First-principles data

PET-OMat-S (machine-learned potential) run on Mg6Se4TeS (Cm) finished: lowest zone-center optical phonon frequency (negative if imaginary) = 40.33 1/cm